pentatantalum trisilicide (Fmmm), substitutional Pt impurity at the Ta site (site 1 of 3), site fraction 1/20 by optPBE-vdW (remark: doubtful: it includes the strain energy of another functional's geometry) → substitutional energy 0.62 eV
chalcopyrite copper aluminum disulfide, substitutional Au impurity at the Al site, site fraction 1/8 by vdW-DF-cx (remark: doubtful: it includes the strain energy of another functional's geometry) → substitutional energy 3.89 eV
RhCu2Al3 (P4/mmm), substitutional Pb impurity at the Al site (next to 6 Al, 4 Cu and 4 Rh), site fraction 1/12 by optB86b-vdW (remark: doubtful: it includes the strain energy of another functional's geometry) → substitutional energy 2.74 eV
orthorhombic silicon diselenide (Ibam), substitutional W impurity at the Si site, site fraction 1/16 by r2SCAN meta-GGA (remark: doubtful: it includes the strain energy of another functional's geometry) → substitutional energy 2.37 eV
pseudobrookite-type magnesium dititanate, substitutional Se impurity at the O site (next to 1 Mg and 3 Ti), site fraction 1/30 by r2SCAN meta-GGA → substitutional energy 6.14 eV
ilmenite-type zinc metatitanate (R-3), substitutional Hg impurity at the Zn site, site fraction 1/8 by DFT (PBEsol) → substitutional energy 2.93 eV
BaMoO3 (R-3m), substitutional Ce impurity at the Ba site, site fraction 1/7 by PBEsol+SOC (remark: doubtful: it includes the strain energy of another functional's geometry) → substitutional energy 0.80 eV
θ-tantalum nitride, substitutional B impurity at the N site, site fraction 1/18 by DFT (PBEsol) → substitutional energy 3.18 eV
ZrFe3B2 (P6/mmm), substitutional N impurity at the B site, site fraction 1/12 by DFT (PBEsol) → substitutional energy 0.50 eV
Ti3Co5 (Cmmm), substitutional Hf impurity at the Ti site (8-fold site), site fraction 1/12 by PET-OMat-S (machine-learned potential) → substitutional energy 0.42 eV
Ag3VS3Se (R3m), Cd substituting for Ag, 1 in 12 by DFT (PBEsol) → substitutional energy -0.22 eV
ScIn2N3 (Cc), substitutional Mg impurity at the In site (site 2 of 2), site fraction 1/12 by r2SCAN+rVV10 → substitutional energy 0.31 eV